First-principles data

[PBEsol] MoNb [Cmmm], neutral Nb-on-Mo antisite (Nb_Mo), under -1.5% of biaxial strain in the (100) plane, 32-atom cell, Nb-rich: defect formation energy = 0.00 eV
[LDA] AlAs3GaIn [P3m1], neutral In-on-As antisite (In_As) (next to 1 Al and 3 In), 24-atom cell, from the pure elements (remark: doubtful: it includes the strain energy of another functional's geometry): defect formation energy = 1.73 eV
[PBEsol] Cd2SSe [P3m1], neutral Cd vacancy defect (Vac_Cd) (next to 3 S and 1 Se), 36-atom cell, from the pure elements: defect formation energy = 3.60 eV
[r²SCAN] TiSi (titanium monosilicide) [Cmmm], neutral Ti vacancy defect (Vac_Ti), 32-atom cell, Ti-rich: defect formation energy = 1.65 eV
[PET-OMat-S (machine-learned potential)] Al4Cd [R-3m], neutral Al vacancy defect (Vac_Al) (next to 9 Al and 3 Cd), 35-atom cell, Cd-rich: defect formation energy = 0.46 eV
[LDA] MoSSe [P-6m2], neutral S vacancy, 24-atom cell, from the pure elements (remark: doubtful: it includes the strain energy of another functional's geometry): defect formation energy = 3.73 eV
[MACE-MPA-0 (machine-learned potential)] HfN2TiZr2 [Amm2], neutral Ti vacancy defect (Vac_Ti), 24-atom cell, from the pure elements: defect formation energy = 3.10 eV
[PBE+D3(BJ)] NbSSe [P3m1], neutral Cu interstitial (Cu_i), 36-atom cell, from the pure elements: defect formation energy = -0.49 eV
[PBE] Co3Si5Zn [P3m1], neutral Si-on-Zn antisite (Si_Zn), 36-atom cell, from the pure elements: defect formation energy = -1.03 eV
[PBEsol] SrRuO3 [Cmcm], neutral Ru vacancy, 30-atom cell, from the pure elements (remark: doubtful: it includes the strain energy of another functional's geometry): defect formation energy = 2.63 eV
[MACE-MPA-0 (machine-learned potential)] B2 AlIr [Pm-3m], neutral Al vacancy defect (Vac_Al), 32-atom cell, Ir-rich: defect formation energy = 0.63 eV
[SevenNet-l3i5+D3(BJ) (machine-learned potential)] Al5GaN6 [P31m], neutral Ga-on-Al antisite (Ga_Al) (site 1 of 2), 36-atom cell, from the pure elements: defect formation energy = 1.90 eV